{"compound": "MgCdSn2O6", "space_group": "R3", "system": "tin-site vanadium (site 1 of 2), 1-in-8 replacement", "method": "vdW-DF2", "total spin magnetic moment of the cell [μB]": 0.999, "largest single-site spin moment (m_max) [μB]": 0.899}
{"compound": "ordered WS0.25Se1.75", "space_group": "P3m1", "system": "tungsten-site indium (site 1 of 4), 1-in-12 replacement", "method": "r2SCAN+rVV10", "remark": "doubtful: the moment doesn't fit the electron count, so bands are partly filled on this k-mesh", "total spin magnetic moment of the cell [μB]": 0.750, "largest single-site spin moment (m_max) [μB]": 0.222}
{"compound": "SrSnN2", "space_group": "P4/nmm", "system": "tin-site bismuth, 1-in-8 replacement", "method": "DFT (PBE)", "remark": "doubtful", "total spin magnetic moment of the cell [μB]": 0.082, "largest single-site spin moment (m_max) [μB]": 0.012}
{"compound": "ordered Hf0.75Ti0.25O2", "space_group": "Fmm2", "system": "hafnium-site lanthanum (8-fold site), 1-in-6 replacement", "method": "DFT (PBE)", "remark": "doubtful", "total spin magnetic moment of the cell [μB]": 0.999}
{"compound": "tau-boride Ti3Co20B6", "system": "neutral boron antisite on the cobalt site (14-fold site), 29-atom host supercell", "method": "DFT (PBE)", "remark": "doubtful", "total spin magnetic moment of the cell [μB]": 15.04}
{"compound": "ordered In0.5Ga0.5N", "space_group": "P3m1", "system": "neutral indium vacancy, 36-atom host supercell", "method": "DFT (PBE)", "total spin magnetic moment of the cell [μB]": 3, "largest single-site spin moment (m_max) [μB]": 0.730}
{"compound": "4H-BaMnO3", "system": "neutral manganese vacancy, 40-atom host supercell", "method": "BLYP", "remark": "not the ground state", "total spin magnetic moment of the cell [μB]": 17, "largest single-site spin moment (m_max) [μB]": 2.515}
{"compound": "layered Li2MnO3", "space_group": "C2/m", "system": "F substituting for O (site 2 of 2), 1 in 18", "method": "r2SCAN+rVV10", "total spin magnetic moment of the cell [μB]": 1, "largest single-site spin moment (m_max) [μB]": 3.161}
{"compound": "ordered In0.5Ga0.5Se", "system": "indium-site cadmium in a sheet, 1-in-9 replacement", "method": "r2SCAN+rVV10", "remark": "doubtful", "total spin magnetic moment of the cell [μB]": 1}
{"compound": "BaTiO3", "space_group": "Pmm2", "system": "oxygen-site carbon (site 1 of 3), doped with 16.7% carbon and biaxially strained by +1.5% in the (100) plane", "method": "LAK", "total spin magnetic moment of the cell [μB]": 2, "largest single-site spin moment (m_max) [μB]": 0.807}
{"compound": "InGa2Al2As5", "space_group": "R3m", "system": "arsenic-site germanium (next to 4 Al), dopant: Ge, 20%", "method": "DFT (PBE)", "remark": "doubtful", "total spin magnetic moment of the cell [μB]": 0.156, "largest single-site spin moment (m_max) [μB]": 0.049}
{"compound": "Ga3AlN2P2", "space_group": "Cm", "system": "neutral gallium vacancy (next to 2 N), 32-atom host supercell", "method": "r2SCAN+D3(BJ)-ATM", "total spin magnetic moment of the cell [μB]": 1, "largest single-site spin moment (m_max) [μB]": 0.229}
{"compound": "Sc2InAlO6", "space_group": "R3", "system": "neutral In vacancy, 40-atom cell", "method": "DFT (PBE)", "total spin magnetic moment of the cell [μB]": 2.998, "largest single-site spin moment (m_max) [μB]": 0.461}
{"compound": "stishovite (SiO2)", "space_group": "P42/mnm", "system": "neutral silicon vacancy, 24-atom host supercell", "method": "DFT (PBE)", "remark": "doubtful: the moment doesn't fit the electron count, so bands are partly filled on this k-mesh", "total spin magnetic moment of the cell [μB]": 3.52, "largest single-site spin moment (m_max) [μB]": 0.522}
{"compound": "InAl2N3", "space_group": "Cmc21", "system": "neutral aluminum vacancy (site 1 of 2), 24-atom host supercell", "method": "DFT (r2SCAN)", "total spin magnetic moment of the cell [μB]": 3, "largest single-site spin moment (m_max) [μB]": 0.536}
{"compound": "Zr3GeO8", "space_group": "Cmmm", "system": "neutral Zr vacancy (site 1 of 2), 24-atom cell", "method": "DFT (r2SCAN)", "total spin magnetic moment of the cell [μB]": 4, "largest single-site spin moment (m_max) [μB]": 0.928}
{"compound": "β-Si3N4", "space_group": "P63/m", "system": "nitrogen-site carbon (site 1 of 2), 1-in-24 replacement", "method": "DFT (PBE)", "total spin magnetic moment of the cell [μB]": 1, "largest single-site spin moment (m_max) [μB]": 0.672}
{"compound": "Rb2MnS2", "space_group": "Ibam", "system": "neutral sulfur vacancy, 30-atom host supercell", "method": "DFT (PBE)", "remark": "not the ground state", "total spin magnetic moment of the cell [μB]": 30, "largest single-site spin moment (m_max) [μB]": 4.072}
{"compound": "AlAs", "system": "arsenic-site germanium, 1-in-27 replacement", "method": "HSEsol", "remark": "doubtful", "total spin magnetic moment of the cell [μB]": 1}
{"compound": "TiGeO4", "space_group": "Pnc2", "system": "titanium-site bismuth, 1-in-4 replacement", "method": "DFT (LDA)", "remark": "doubtful", "total spin magnetic moment of the cell [μB]": 0.231, "largest single-site spin moment (m_max) [μB]": 0.063}
{"compound": "ZnSiN2", "space_group": "R3m", "system": "silicon-site gallium, 1-in-7 replacement", "method": "PBEsol+D3(BJ)", "remark": "doubtful", "total spin magnetic moment of the cell [μB]": 0.054, "largest single-site spin moment (m_max) [μB]": 0.011}
{"compound": "Li3SbS3", "space_group": "R-3", "system": "neutral interstitial hydrogen, 28-atom host supercell", "method": "revPBE", "total spin magnetic moment of the cell [μB]": 1, "largest single-site spin moment (m_max) [μB]": 0.217}
{"compound": "demicheleite-(Cl) (BiSCl)", "system": "neutral chlorine self-interstitial, 24-atom host supercell", "method": "PBE+D3(BJ)", "total spin magnetic moment of the cell [μB]": 0.926, "largest single-site spin moment (m_max) [μB]": 0.227}
{"compound": "ordered Ga0.75Al0.25N", "space_group": "Pm", "system": "gallium-site cadmium (site 2 of 3), 1-in-12 replacement", "method": "DFT (PBEsol)", "remark": "doubtful", "total spin magnetic moment of the cell [μB]": 0.438, "largest single-site spin moment (m_max) [μB]": 0.057}